Simulation summary

- single V adatom on 1L-MoTe2: r2SCAN+rVV10 nearest-neighbour distance to Te at the saddle point for the most facile hop 2.71 angstrom, Δz from the clean surface's topmost atom, at the saddle point of the hop with the lowest activation energy 2.02 angstrom, Bader charge at the saddle point of the lowest-barrier hop 0.54 e, unsigned Hirshfeld spin moment of the adatom in the transition state for the easiest hop 3.90 Bohr magnetons